formula  space group  case  method  remark  result
SnSiGe2  P3m1  -  MS2  -  average DOS within approximately ±0.2 eV of the Fermi level 0.040 states/eV per atom
CaZrGeO₅  C2/c, no. 15  -1.6% biaxial strain in the (001) plane  r2SCAN meta-GGA  -  V/N 13.1 Å3/atom
NaCd₂GaSeS₃  Cm, no. 8  -  PET-MAD-S 1.6 (machine-learned potential)  -  shear sound speed (polycrystalline) 1.856 km/s; Debye temperature from elastic constants 212.9 K
Sr4Sb2O  I4mm  +1% uniaxial strain along [001]  DFT (PBEsol)  -  avg. transverse strain εT -0.219 %
TaNiIr₂ intermetallic  I-4m2, no. 119  -  MACE-MPA-0 (machine-learned potential)  -  K0 306 GPa
Ta₈MnMo intermetallic  P-1, no. 2  -  DFT (PBEsol)  -  lowest Γ-point phonon frequency excluding acoustic modes (imaginary reported as negative) 108.0 cm⁻¹
lithium niobium oxide (Li₃NbO₄)  I4/mmm, no. 139  -  MACE-MPA-0 (machine-learned potential)  without LO-TO splitting  maximum zone-center phonon frequency (no LO-TO splitting) 684 cm⁻¹
stannite-type Cu₂ZnGeSe₄  -  +2% biaxial strain in the (001) plane  DFT (PBEsol)  -  lowest Γ-point phonon frequency excluding acoustic modes (imaginary reported as negative) 59.50 cm⁻¹
Bi₇AsS₁₂  Pm, no. 6  -  DFT-LDA  -  hole effective mass (harmonic mean over directions) 1.802 m_0
MgZnGeSe4  I-4  -  r2SCAN meta-GGA  -  V/N 25.1 Å3/atom
ZnSiN₂  R-3m, no. 166  +1.5% uniaxial strain along [0001]  DD-r2SCANH  -  calculated band gap Eg 3.97 eV
BaIrNiCu intermetallic  R3m, no. 160  -0.8% biaxial strain in the (0001) plane  DFT (PBEsol)  without LO-TO splitting  maximum zone-center phonon frequency (no LO-TO splitting) 252 cm⁻¹
magnesium mercury zinc sulfide (MgHgZn₂S₄)  I-42m, no. 121  -  HSE06 hybrid DFT  -  calculated smallest valence-to-conduction band gap at the same k-point 2.678 eV
CdGa4Bi4Te  R3m  -1.5% biaxial strain in the (11-20) plane  r2SCAN meta-GGA  -  V/N 32.1 Å3/atom
ordered K₀.₅Na₁.₅Se  P-4m2, no. 115  -  AM05  -  V/N 29.5 Å3/atom
Ba₂SeH₂  P-3m1, no. 164  -  WC  -  effective mass of electrons 0.64 m_0
CaGa₂SiN₄  I-42m, no. 121  -  HSE06 hybrid DFT  -  calculated smallest valence-to-conduction band gap at the same k-point 3.470 eV
Nb3CoAl3Ge2  P-62m  -  WC  -  formation enthalpy -0.41 eV per atom
cesium sodium arsenide (CsNa₂As)  R3m, no. 160  on the lattice of CsNa2P  DFT (PBEsol)  -  average DOS within approximately ±0.2 eV of the Fermi level 0.196 states/eV per atom; avg. Fermi velocity vF 1.319 10⁵ m/s
SnC₂N₂Se₂  P-1, no. 2  -  rVV10  without LO-TO splitting  maximum zone-center phonon frequency (no LO-TO splitting) 2064 cm⁻¹
Hf₂N₂Se  Immm, no. 71  -  MACE-MPA-0 (machine-learned potential)  -  V/N 17.6 Å3/atom
strontium phosphide (SrP)  Immm, no. 71  -  DFT (PBEsol)  without LO-TO splitting  maximum zone-center phonon frequency (no LO-TO splitting) 435 cm⁻¹
I₂Br  C2, no. 5  +1% uniaxial strain along [010]  HSE06+D3  doubtful: it relaxed to a cell whose proportions differ from the given one's by over 8%  lowest Γ-point phonon frequency excluding acoustic modes (imaginary reported as negative) 19.49 cm⁻¹
barium strontium copper antimonide (BaSr₃Cu₄Sb₄)  C2/m, no. 12  -  r2SCAN meta-GGA  -  V/N 26.9 Å3/atom